| Compound | Symmetry | Case | Theory | Remark | Result |
|---|---|---|---|---|---|
| ZrPd6Ga | P4/mmm | - | HSE12 | - | average DOS within approximately ±0.4 eV of the Fermi level 0.177 states/eV per atom |
| Ca11Sr | P4/mmm | - | r2SCAN | - | average DOS within approximately ±0.4 eV of the Fermi level 1.068 states/eV per atom |
| AlCoY2 | P4/mmm | - | PBEsol | - | average DOS within approximately ±0.4 eV of the Fermi level 0.609 states/eV per atom; electron spin polarization in an energy window around EF 0.94 %; maximum atom-resolved spin moment 0.869 Bohr magnetons |
| AlCo6Ti | P4/mmm | neutral Co vacancy (V_Co) (next to 2 Al, 8 Co and 2 Ti), 32-atom supercell | r2SCAN | doubtful | average DOS within approximately ±0.4 eV of the Fermi level 0.700 states/eV per atom; electron spin polarization in an energy window around EF -61.51 %; net magnetic moment of the simulation cell (spin only) 27.83 Bohr magnetons; maximum atom-resolved spin moment 1.572 Bohr magnetons |
| AsBaPt2 | Fddd | - | OFR2 | - | average DOS within approximately ±0.4 eV of the Fermi level 0.388 states/eV per atom |
| Mo3Si4 | I4/mmm | neutral antisite Mo on the Si sublattice (Mo_Si) (10-fold site), 35-atom supercell | HSE06 | - | average DOS within approximately ±0.4 eV of the Fermi level 0.234 states/eV per atom |
| SeTa2 | P4/nmm | - | r2SCAN | - | average DOS within approximately ±0.4 eV of the Fermi level 0.555 states/eV per atom |
| PtTe | R-3m | Na substituting for Pt, 1 in 14 | r2SCAN | - | average DOS within approximately ±0.4 eV of the Fermi level 0.469 states/eV per atom |
| IrMg4PtSn2 | P-6m2 | - | PBEsol | - | average DOS within approximately ±0.4 eV of the Fermi level 0.218 states/eV per atom |
| Ge4Pt3RuSr2 | P-4m2 | neutral native Pt interstitial (Pt_i), 30-atom supercell | SOGGA | - | average DOS within approximately ±0.4 eV of the Fermi level 0.407 states/eV per atom |
| CaPd7Ta8 | Cm | middle pair | PBEsol | doubtful: the average over energy may be far from the value at the Fermi level itself, and can even change the other way | average DOS within approximately ±0.4 eV of the Fermi level 0.753 states/eV per atom |
| Rh2Sn | Pnma | - | HSE12 | - | average DOS within approximately ±0.4 eV of the Fermi level 0.454 states/eV per atom |
| Pt3S3Se5V | Cm | - | r2SCAN | - | average DOS within approximately ±0.4 eV of the Fermi level 0.278 states/eV per atom; electron spin polarization in an energy window around EF 52.77 %; maximum atom-resolved spin moment 1.403 Bohr magnetons |
| CaSi3 | I4/mmm | Bi substituting for Si (site 2 of 2), 1 in 48 | LDA | - | average DOS within approximately ±0.4 eV of the Fermi level 0.333 states/eV per atom |
| AuBaGeZn2 | I4mm | neutral Zn vacancy (V_Zn), 25-atom supercell | PBEsol | - | average DOS within approximately ±0.4 eV of the Fermi level 0.377 states/eV per atom |
| MnFeB8 | P2/m | - | HISS | - | average DOS within approximately ±0.4 eV of the Fermi level 0.091 states/eV per atom; electron spin polarization in an energy window around EF -34.91 %; maximum atom-resolved spin moment 0.874 Bohr magnetons; MnB4–FeB4 mixing energy (Pnnm endmembers as reference) -5.632 meV atom⁻¹ |